Compound  Theory  Binding of H2O [kJ/mol]  Binding of CH3CN [kJ/mol]  Density [g/cm³]  Largest sphere that passes [Å]
framework Zr in STF-type SiO₂ (0 Ge)  Ours   (PBE-D3)  86.4  112  1.76  4.7